DFT results

Within HSE06, a neutral interstitial B atom (B_i) in CaFe4Al8 [C2/m] (26 atoms per supercell) is found to have a density of states within about 0.4 eV of the Fermi level of 0.290 states/eV per atom, a spin polarisation near the Fermi level of -23.22 %, a net spin moment of the cell of 17.37 μB and a largest spin moment on one atom of 2.545 μB.
V10Mn [C2/m] was studied in LDA, where its density of states within about 0.4 eV of the Fermi level equals 1.420 states/eV per atom.